Computed values

GaAs (gallium arsenide), (V_As–V_Ga) defect complex, charge -1, spin 1/2, about Cs symmetry, nucleus: As with 4 Ga at 2.44 to 2.49 Å, 2.47 Å from the atom with the most spin, mean of 2 alike by DD-PBE0 on HSE06 geometries (remark: this charge is never the stable one; the sign means little, as η is near 1) -> quadrupole coupling constant e²qQ/h of ⁷⁵As 33.6 MHz